DFT results

CHGNet 0.3.0 (machine-learned potential) predicts that Pb2MgSnTe4 (lead magnesium tin telluride) (R3m, No. 160) (+2% biaxial strain in the (11-20) plane, other dimensions held) (remark: without LO-TO splitting) has an ω_max(Γ) of 142 cm-1.

DFT (PBEsol) gives the Ba-Ni-Pt compound Ba8Ni3Pt (R-3m, No. 166) a computed VBM–CBM gap of 0.0 eV.

r2SCAN meta-GGA gives the Nb-W-Mo compound NbW4Mo (C2/m, No. 12) (+3% uniaxial strain along [010]) a min. optical phonon freq. at Γ (imag. as negative) of 154.8 cm-1.

DFT-LDA predicts that TaNb4VC3 (tantalum niobium vanadium carbide) (P3m1, No. 156) (remark: doubtful: the k-mesh, or the interpolation on it, may be too coarse) has a D(E) averaged from about 0.2 eV below to about 0.2 eV above EF of 0.448 states/eV per atom.

DD-r2SCANH predicts that RbMgN3O6 (R3) has a computed minimum direct band gap of 7.092 eV.

DFT (PBEsol) gives Sr2LaNi (P4mm) a min. optical phonon freq. at Γ (imag. as negative) of 39.91 cm-1, an e-ph resistivity at 300 K (I ∥ ab) of 89.71 μΩ cm, a c-axis resistivity due to electron-phonon scattering at 300 K of 97.46 μΩ cm, an electron-phonon coupling strength λ of 0.502 and an electron mean free path at 300 K of 2.707 nm.

LAK gives β-nickel monoaluminide (+1.5% shear strain between [110] and [001]) a computed VBM–CBM gap of 0.0 eV. Measurements on unstrained NiAl (CsCl structure, Pm-3m) find a band gap of 0 eV (metallic, no gap).

vdW-DF3-opt1 predicts that BaSr7Si16 (barium strontium silicide) (Pm, No. 6) (remark: doubtful: it includes the strain energy of another functional's geometry) has a mixing enthalpy with respect to Pnma BaSi2 and Pnma SrSi2 of 11.48 meV atom⁻¹.

GAM predicts that ScCuTe2 (scandium copper telluride) (P-421m, No. 113) has a min. optical phonon freq. at Γ (imag. as negative) of 11.83 cm-1.

DFT (PBEsol) predicts that RbYSeTe (R3m) has a min. optical phonon freq. at Γ (imag. as negative) of 68.63 cm-1, an average ε∞ of 6.391, a direction-averaged n(0) of 2.528 and a signed birefringence (nε − nω) of -0.418.

DFT-LDA predicts that CdSn3O4 (cadmium tin oxide) (Pmm2, No. 25) has a cell volume per atom of 16 Å^3/atom.

HSE12 gives digallium pentatelluride (I4/m, No. 87) (+0.75% uniaxial strain along [100]) a min. optical phonon freq. at Γ (imag. as negative) of 65.62 cm-1.

r2SCAN meta-GGA gives RbIrSe2 (rubidium iridium selenide) (R-3m, No. 166) a cell volume per atom of 24 Å^3/atom.

DFT (PBEsol) predicts that AlAs2In2N (I-4m2, No. 119) (-0.5% biaxial strain in the (001) plane) has a min. optical phonon freq. at Γ (imag. as negative) of 58.72 cm-1.

AM05 gives Ag2CoSnS4 (I-42m) (remark: not the ground state) a total magnetic moment per atom of 0.4 μ_B/atom.

DFT (PBEsol) gives Ag2ZrF6 (silver zirconium fluoride) (P-31m, No. 162) a static relative permittivity of 10.

DFT-LDA gives Ag2WTe4 (silver tungsten telluride) (I-42m, No. 121) an enthalpy of formation of 0.1 eV/atom.

GW (G₀W₀@PBE) predicts that RbSnP (rubidium tin phosphide) (R3m, No. 160) (on the lattice of KSnP) has a computed minimum direct band gap of 1.283 eV.

r2SCAN meta-GGA gives C5PbSi4 (I-4, No. 82) a min. optical phonon freq. at Γ (imag. as negative) of 190.1 cm-1, a Tr(κL)/3 at 300 K of 108.3 W/m-K, a κL perpendicular to c at 300 K of 108.1 W/m-K, a lattice thermal conductivity parallel to c (300 K) of 108.8 W/m-K and an average lattice thermal conductivity of the isotopically pure crystal at 300 K of 113.8 W/m-K.

PET-OMAD-S (machine-learned potential) gives CsAgTe (cesium silver telluride) (P-6m2, No. 187) a cell volume per atom of 36 Å^3/atom.

HSE06 hybrid DFT predicts that BiGaF6 (bismuth gallium fluoride) (R-3, No. 148) has a computed minimum direct band gap of 6.673 eV.

r2SCAN+D3(BJ) gives RbBeCl3 (rubidium beryllium chloride) (Cmc21, No. 36) (remark: doubtful: it includes the strain energy of another functional's geometry) an enthalpy of formation of -2.0 eV/atom.

r2SCAN meta-GGA predicts that NiPd4Al5 (P4/mmm) (on the lattice of NiCu4Al5) has a resistivity ρ at 300 K of 6 μΩ cm.

PET-OMAD-S (machine-learned potential) predicts that Cu3S2Te2V (Cmm2, No. 35) has an enthalpy of formation of -0.4 eV/atom.